Task: estimate the PET-OMAD-S (machine-learned potential) result for tetragonal Mg₄CdS₅ [I4̄m2, #119] (remark: without LO-TO splitting).
Answer: highest Γ-point phonon frequency 398 cm⁻¹

Q: What does r2SCAN give for trigonal GaAl₂As₃ [P3m1, #156] (-1% biaxial strain in the (10-10) plane)?
A: The computed band-gap energy is 1.6 eV.

Task: estimate the MACE-MPA-0 (machine-learned potential) result for orthorhombic Ni₃RhAl₆ [Amm2, #38].
Answer: ΔEf -0.6 eV atom⁻¹

Task: estimate the HSE12 result for tetragonal BaSrIn₂Al₂ [P4mm, #99].
Answer: volume 30 Å^3/atom

Q: What does PBEsol+DMFT give for CdRhNiPb [F-43m]?
A: The max. long-lived d moment (PM state) is 0.127 μ_B, the maximum equal-time d-shell moment is 1.078 μ_B and the mass enhancement m*/m is 1.308.

Task: estimate the PBEsol result for rhombohedral Al₃B₂As₅ [R3m, #160].
Answer: computed minimum direct energy gap 0.442 eV

Task: estimate the r2SCAN+D3(BJ) result for hexagonal Zn₆InSn [P6̄m2, #187] (remark: doubtful).
Answer: DOS near EF (about ±0.2 eV) 0.325 states/eV per atom

Q: What does r2SCAN+D3(BJ) give for triclinic AsP₃O₄F₄ [P1, #1]?
A: The volume is 16 Å^3/atom.